DFT results

Q: What does MACE-MPA-0+D3(BJ) (machine-learned potential) give for HfZr2TiO8 (space group Pm) (+3% biaxial strain in the (001) plane, other dimensions held)?
A: The strain energy per atom is 26.20 meV/atom and the average in-plane normal stress (+ tensile, − compressive) is 6.447 GPa.

Q: What does WC give for Hf2Ti2As (space group P-3m1) (remark: doubtful: the average over energy may be far from the value at the Fermi level itself, and can even change the other way)?
A: The electronic DOS in a window of about ±0.2 eV centered on the Fermi energy is 0.952 states/eV per atom.

Task: estimate the optB88-vdW result for antiperovskite Sr3SnO (space group Pm-3m).
Answer: cell volume per atom 27.4 Å³/atom

Q: What does RS-DDH give for Sr2GeS4 (space group No. 11)?
A: The calculated E_g^dir is 4.019 eV.

Q: What does GGA-PBEsol give for Al4P3Sb (space group Amm2)?
A: The cell volume per atom is 22.5 Å³/atom.

Q: What does rVV10 give for Ti2Sn3S7Se3 (space group No. 156) (-1.5% uniaxial deformation along [11-20]) (remark: without LO-TO splitting)?
A: The maximum zone-center phonon frequency (no LO-TO splitting) is 345 cm⁻¹.

Q: What does r2SCAN+D3(BJ) give for HfSe2I2 (space group No. 12)?
A: The lowest zone-centre optic mode frequency (negative when imaginary) is 46.80 cm⁻¹.

Task: estimate the r²SCAN result for MgCd2Te3 (space group No. 36).
Answer: static dielectric constant 9.2

Q: What does r²SCAN give for ScIn2AlN4 (space group No. 38) (at 10 GPa)?
A: The calculated E_g^dir is 1.929 eV.

Q: What does GGA-PBEsol give for Mg3Y (space group No. 221)?
A: The electronic DOS in a window of about ±0.2 eV centered on the Fermi energy is 0.902 states/eV per atom and the mean Fermi velocity ⟨v_F⟩ is 4.464 10⁵ m/s.

Q: What does r2SCAN+rVV10 give for strontium orthogermanate (Sr2GeO4) (space group No. 11)?
A: The formation energy is -2.73 eV/atom.

Task: estimate the SOGGA result for WMoPt2 (space group No. 123).
Answer: electronic DOS in a window of about ±0.2 eV centered on the Fermi energy 0.833 states/eV per atom, mean Fermi velocity ⟨v_F⟩ 4.201 10⁵ m/s, Voigt–Reuss–Hill shear modulus 167.8 GPa, Young's modulus E in the Hill approximation 429.1 GPa, single-crystal elastic constant C11 648.0 GPa and single-crystal elastic constant C12 96.21 GPa